Computed values

Compound, System, Method, Remark, ΔG°(25 °C) [kJ/mol]
conversion of singlet distorted octahedral [HfF(OH)3(H2O)2] to singlet trigonal bipyramidal [HfF(OH)3(H2O)] in aqueous solution, balancing H2O in the liquid state, LC-ωPBE-D3(BJ)/SMD//B3LYP-D4 with no outer waters, not checked against measurements, 14.1
"the aqueous conversion of [Si(C3H5O3)(OH)3] (tetrahedral, singlet, ligand bound by 1 alcohol O, protonated at carboxyl O) to [Si(C3H4O3)(OH)2] (tetrahedral, singlet, ligand bound by 1 alcohol O and 1 carboxyl O)", "balanced by liquid water; ligand, in any protonation state: L-lactate", PBE0-D3(BJ)/SMD//B3LYP-D4 with no outer waters, not checked against measurements, 3.0
"aqueous conversion of [B(C6H6O7)(OH)(H2O)] (tetrahedral, singlet, ligand bound by 1 alcohol O and 1 carboxyl O, protonated at carboxyl O ×2) to [B(C6H6O7)(OH)] (trigonal planar, singlet, ligand bound by 1 alcohol O and 1 carboxyl O, protonated at carboxyl O ×2)", "balanced by liquid water; ligand, in any protonation state: citrate", ωB97M-V/SMD//B3LYP-D4 with 12 explicit outer waters and a learned potential's vibrations, not checked against measurements; unsure by about 10 kJ/mol, 5.0
"the aqueous conversion of [Sb(NH2OH)(OH)3] (seesaw, singlet, ligand bound by 1 amine N, protonated at O on N) to [Sb(NH2O)(OH)2] (trigonal pyramidal, singlet, ligand bound by 1 O on N)", "balanced by liquid water; ligand, in any protonation state: hydroxylamine", PBE0-D3(BJ)/SMD//B3LYP-D4 with no outer waters, not checked against measurements, 1.7
"aqueous conversion of [SiO(C2H5O2)(OH)2]⁻ (tetrahedral, singlet, ligand bound by 1 alcohol O, protonated at alcohol O) to [Si(C2H4O2)(OH)3]⁻ (trigonal bipyramidal, singlet, ligand bound by 2 alcohol O)", "balanced by liquid water; ligand, in any protonation state: ethylene glycol", ωB97M-V/SMD//B3LYP-D4 with 12 explicit outer waters and a learned potential's vibrations, not checked against measurements; unsure by about 10 kJ/mol, 12.0
"aqueous conversion of [MoO2(H2PO4)2(H2O)2] (distorted octahedral, singlet, ligand bound by 2 phosphoryl O, protonated at phosphoryl O ×4) to [MoO2(H2PO4)2(H2O)] (octahedral, singlet, ligand bound by 3 phosphoryl O, protonated at phosphoryl O ×4)", "balanced by liquid water; ligand, in any protonation state: phosphate", ωB97M-V/SMD//B3LYP-D4 with no outer waters, not checked against measurements, 5.7
"aqueous conversion of [Fe(OH)3(H2O)3] (octahedral, sextet) to [Fe(OH)3(H2O)2] (trigonal bipyramidal, sextet)", balancing H2O in the liquid state, ωB97M-V/SMD//B3LYP-D4 with 12 explicit outer waters and a learned potential's vibrations, not checked against measurements; unsure by about 10 kJ/mol, 0.0
"aqueous conversion of [SiF4(H2O)2] (octahedral, singlet) to [SiF4] (tetrahedral, singlet)", balancing H2O in the liquid state, PBE0-D3(BJ)/SMD//B3LYP-D4 with no outer waters, not checked against measurements, 3.9
"aqueous conversion of [Ta(C5H7O2)(OH)4] (octahedral, singlet, ligand bound by 2 carbonyl O) to [Ta(C5H7O2)(OH)4(H2O)] (pentagonal bipyramidal, singlet, ligand bound by 2 carbonyl O)", "balanced by liquid water; ligand, in any protonation state: acetylacetonate", PBE0-D3(BJ)/SMD//B3LYP-D4 with no outer waters, not checked against measurements, 40.1
"aqueous conversion of [In(C9H6NO)(H2O)4]²⁺ (octahedral, singlet, ligand bound by 1 phenolic O and 1 ring N) to [In(C9H7NO)(OH)(H2O)4]²⁺ (octahedral, singlet, ligand bound by 1 phenolic O, protonated at ring N)", "balanced by liquid water; ligand, in any protonation state: 8-hydroxyquinolinate", ωB97M-V/SMD//B3LYP-D4 with no outer waters, not checked against measurements; a structure keeps a stray imaginary mode, 31.9
"aqueous conversion of [In(CH3N5)(OH)2(H2O)3]⁺ (distorted octahedral, singlet, ligand bound by 1 ring N, protonated at ring N) to [In(CH2N5)(OH)(H2O)5]⁺ (pentagonal bipyramidal, singlet, ligand bound by 1 ring N)", "balanced by liquid water; ligand, in any protonation state: 5-aminotetrazolate", PBE0-D3(BJ)/SMD//B3LYP-D4 with no outer waters, not checked against measurements, 18.4
"aqueous conversion of [Ru(HO2)(H2O)5]³⁺ (octahedral, triplet, ligand bound by 1 O, protonated at O) to [Ru(HO2)(H2O)5]³⁺ (octahedral, singlet, ligand bound by 1 O, protonated at O)", "ligand, in any protonation state: peroxide", r2SCAN-D4/SMD//B3LYP-D4 with no outer waters, "not checked against measurements; a structure keeps a stray imaginary mode; a ligand is largely a radical, so the oxidation state is only formal", 8.1
"aqueous conversion of [Si(C6H5O3)(OH)4]⁻ (trigonal bipyramidal, singlet, ligand bound by 1 phenolic O) to [SiO(C6H5O3)(OH)2]⁻ (tetrahedral, singlet, ligand bound by 1 phenolic O)", "balanced by liquid water; ligand, in any protonation state: maltolate", ωB97M-V/SMD//B3LYP-D4 with no outer waters, not checked against measurements, 3.6
"aqueous conversion of [Cu(NO2)(H2O)5]⁺ (octahedral, doublet, ligand bound by 1 N) to [Cu(NO2)(H2O)4]⁺ (square pyramidal, doublet, ligand bound by 1 N)", "balanced by liquid water; ligand, in any protonation state: nitrite", ωB97M-V/SMD//B3LYP-D4 with no outer waters, not checked against measurements, 0.2
"aqueous conversion of [Zr(NH2O)(OH)3(H2O)2] (distorted pentagonal bipyramidal, singlet, ligand bound by 1 O on N and 1 amine N) to [Zr(NH2O)(OH)3(H2O)] (trigonal prismatic, singlet, ligand bound by 1 O on N and 1 amine N)", "balanced by liquid water; ligand, in any protonation state: hydroxylamine", LC-ωPBE-D3(BJ)/SMD//B3LYP-D4 with no outer waters, not checked against measurements, -8.2
"aqueous conversion of [Ce(C5H7O2)(OH)(H2O)5]⁺ (dodecahedral, doublet, ligand bound by 2 carbonyl O) to [Ce(C5H7O2)(OH)(H2O)4]⁺ (pentagonal bipyramidal, doublet, ligand bound by 2 carbonyl O)", "balanced by liquid water; ligand, in any protonation state: acetylacetonate", ωB97M-V/SMD//B3LYP-D4 with no outer waters, not checked against measurements, -2.3
"aqueous conversion of [Si(C2HO4)(OH)3(H2O)] (trigonal bipyramidal, singlet, ligand bound by 1 carboxyl O, protonated at carboxyl O) to [Si(C2O4)(OH)2(H2O)2] (octahedral, singlet, ligand bound by 2 carboxyl O)", "balanced by liquid water; ligand, in any protonation state: oxalate", LC-ωPBE-D3(BJ)/SMD//B3LYP-D4 with no outer waters, not checked against measurements, 10.9
"aqueous conversion of [Zn(P2O7)(H2O)4]²⁻ (octahedral, singlet, ligand bound by 2 phosphoryl O) to [Zn(P2O7)(H2O)3]²⁻ (trigonal bipyramidal, singlet, ligand bound by 2 phosphoryl O)", "balanced by liquid water; ligand, in any protonation state: pyrophosphate", LC-ωPBE-D3(BJ)/SMD//B3LYP-D4 with no outer waters, not checked against measurements, -1.4
"aqueous conversion of [Pb(CH2N5)(H2O)4]⁺ (roughly square pyramidal, singlet, ligand bound by 1 ring N) to [Pb(CH2N5)(H2O)3]⁺ (seesaw, singlet, ligand bound by 1 ring N)", "balanced by liquid water; ligand, in any protonation state: 5-aminotetrazolate", ωB97M-V/SMD//B3LYP-D4 with no outer waters, not checked against measurements, 0.9
"the aqueous conversion of [TeCl3(OH)(H2O)] (square pyramidal, singlet) to [TeCl3(OH)(H2O)2] (octahedral, singlet)", balanced by liquid water, ωB97M-V/SMD//B3LYP-D4 with 12 explicit outer waters and a learned potential's vibrations, not checked against measurements; unsure by about 10 kJ/mol, 6.0
"aqueous conversion of [MoO3Cl]⁻ (tetrahedral, singlet) to [MoO2Cl(OH)2(H2O)]⁻ (octahedral, singlet)", balancing H2O in the liquid state, LC-ωPBE-D3(BJ)/SMD//B3LYP-D4 with no outer waters, not checked against measurements, 29.3
"aqueous conversion of [VO2Cl2]⁻ (tetrahedral, singlet) to [VO2Cl2(H2O)2]⁻ (octahedral, singlet)", balancing H2O in the liquid state, ωB97M-V/SMD//B3LYP-D4 with no outer waters, not checked against measurements, 33.2
"aqueous conversion of [Ti(C4H5NO4)(OH)2(H2O)] (distorted octahedral, singlet, ligand bound by 1 amine N and 2 carboxyl O) to [Ti(C4H5NO4)(OH)2] (square pyramidal, singlet, ligand bound by 1 amine N and 2 carboxyl O)", "balanced by liquid water; ligand, in any protonation state: iminodiacetate", LC-ωPBE-D3(BJ)/SMD//B3LYP-D4 with no outer waters, not checked against measurements, 7.2
"aqueous conversion of [Ni(H3SiO4)(OH)(H2O)4] (octahedral, triplet, ligand bound by 1 O, protonated at O ×3) to [Ni(H3SiO4)(OH)(H2O)3] (square pyramidal, triplet, ligand bound by 1 O, protonated at O ×3)", "balanced by liquid water; ligand, in any protonation state: silicate", r2SCAN-D4/SMD//B3LYP-D4 with no outer waters, not checked against measurements, 23.3
"the aqueous conversion of [In(C2H2O2S)(H2O)4]⁺ (distorted octahedral, singlet, ligand bound by 1 carboxyl O and 1 thiol S) to [In(C2H2O2S)(H2O)5]⁺ (pentagonal bipyramidal, singlet, ligand bound by 1 carboxyl O and 1 thiol S)", "balanced by liquid water; ligand, in any protonation state: thioglycolate", ωB97M-V/SMD//B3LYP-D4 with no outer waters, not checked against measurements, 20.5
"aqueous conversion of [Ti(C6H5O3)(OH)3(H2O)] (distorted octahedral, singlet, ligand bound by 1 carbonyl O and 1 phenolic O) to [Ti(C6H5O3)(OH)3] (trigonal bipyramidal, singlet, ligand bound by 1 carbonyl O and 1 phenolic O)", "balanced by liquid water; ligand, in any protonation state: maltolate", LC-ωPBE-D3(BJ)/SMD//B3LYP-D4 with no outer waters, not checked against measurements, -5.7
"aqueous conversion of [RuO2F2(H2O)] (trigonal bipyramidal, triplet) to [RuOF2(OH)2(H2O)] (octahedral, singlet)", balancing H2O in the liquid state, PBE0-D3(BJ)/SMD//B3LYP-D4 with no outer waters, not checked against measurements, 32.7
"aqueous conversion of [Cu(C2H4NO2)(H2O)4]⁺ (octahedral, doublet, ligand bound by 1 amine N and 1 carboxyl O) to [Cu(C2H4NO2)(H2O)2]⁺ (square planar, doublet, ligand bound by 1 amine N and 1 carboxyl O)", "balanced by liquid water; ligand, in any protonation state: glycinate", ωB97M-V/SMD//B3LYP-D4 with no outer waters, not checked against measurements, 5.5
"aqueous conversion of [Ce(C6H5O7)(H2O)6] (capped square antiprismatic, doublet, ligand bound by 1 alcohol OH and 2 carboxyl O, protonated at coordinated alcohol O) to [Ce(C6H5O7)(H2O)5] (dodecahedral, doublet, ligand bound by 1 alcohol OH and 2 carboxyl O, protonated at coordinated alcohol O)", "balanced by liquid water; ligand, in any protonation state: citrate", r2SCAN-D4/SMD//B3LYP-D4 with no outer waters, "not checked against measurements; Ce's f orbital was held fixed, which can move it by several kJ/mol", -1.1
"aqueous conversion of [Pb(HO2)(H2O)4]⁺ (roughly square pyramidal, singlet, ligand bound by 1 O, protonated at O) to [Pb(HO2)(H2O)3]⁺ (seesaw, singlet, ligand bound by 1 O, protonated at O)", "balanced by liquid water; ligand, in any protonation state: peroxide", LC-ωPBE-D3(BJ)/SMD//B3LYP-D4 with no outer waters, not checked against measurements, -12.8
"aqueous conversion of [Cu(NO3)(OH)(H2O)3] (square pyramidal, doublet, ligand bound by 1 O) to [Cu(NO3)(OH)(H2O)2] (square planar, doublet, ligand bound by 1 O)", "balanced by liquid water; ligand, in any protonation state: nitrate", PBE0-D3(BJ)/SMD//B3LYP-D4 with no outer waters, not checked against measurements, 1.5
"aqueous conversion of [In(C4H5O6)(H2O)5]²⁺ (octahedral, singlet, ligand bound by 1 carboxyl O, protonated at alcohol O ×2 and carboxyl O) to [In(C4H5O6)(H2O)6]²⁺ (capped trigonal prismatic, singlet, ligand bound by 1 carboxyl O, protonated at alcohol O ×2 and carboxyl O)", "balanced by liquid water; ligand, in any protonation state: L-tartrate", r2SCAN-D4/SMD//B3LYP-D4 with no outer waters, not checked against measurements, 7.2